Computed values

Compound, Space group, System, Method, Remark, Result
HgSnSe, P2₁/m, using the HgGeSe cell parameters, DFT-r2SCAN, -, N(E) within ~0.2 eV of EF 0.151 states/eV per atom
cubic Heusler Mn3Ge, Fm-3m, -, DFT (LDA), -, volume 11.0 A^3/atom
Mg₂CdZnS₄, Cm, ordered Cm structure, PET-OMat-S (machine-learned potential), -, isotropic shear modulus μ (Hill approximation) 21.55 GPa; Hill Young's modulus EH 57.40 GPa; Γ-point frequency of the computational cell's topmost phonon branch 383.3 1/cm; energy relative to the R3m ordering -9.228 meV atom⁻¹; VRH Poisson's ratio 0.332; longitudinal wave velocity of the polycrystalline aggregate 5.178 km s⁻¹
Zr3Sn3Ta2N2, Fmmm, -, PET-OMAD-S (machine-learned potential), -, bulk modulus B 137 GPa
Ca₂Pt₂Al, Immm, -1.5% axial strain in the [001] direction, DFT-r2SCAN, -, N(E) within ~0.2 eV of EF 0.381 states/eV per atom; ΔE vs. the undeformed cell 1.418 meV atom⁻¹; stress along the uniaxial loading direction (positive for tension) -1.403 GPa
CsInI₃, R3̄, +0.75% (0001) biaxial strain, DFT-r2SCAN, -, ΔE vs. the undeformed cell 0.380 meV atom⁻¹; average of the two in-plane principal stresses (tension taken as positive) 0.185 GPa
Sc6AlN7, I4/mmm, -, DFT-PBEsol, -, volume 10.8 A^3/atom
Mg₂Hg₃Te₅, I4̄m2, -0.8% (001) biaxial strain, DFT-HSE06, -, "computed direct gap Eg,dir 1.054 eV; ΔE vs. the undeformed cell 0.651 meV atom⁻¹; average of the two in-plane principal stresses (tension taken as positive) -0.344 GPa"
Cd₃ZnS₃Te, Amm2, -, DFT-r2SCAN, -, formation enthalpy -0.55 eV/atom
Au₈In₂SnPbSb₄, Cmmm, "+1.5% shear, axes [100] and [010]", DFT-HSE06, -, N(E) within ~0.4 eV of EF 0.379 states/eV per atom; ΔE vs. the undeformed cell -0.053 meV atom⁻¹; shear stress -0.052 GPa
Fe₂Si, P3̄m1, "+1% (0001) biaxial strain, out-of-plane dimension fixed", MS1, doubtful, magnetic moment per atom 0.67 μB per atom
PdPtSi₂S₆, Cm, -, vdW-DF-C09, -, computed bandgap 1.11 eV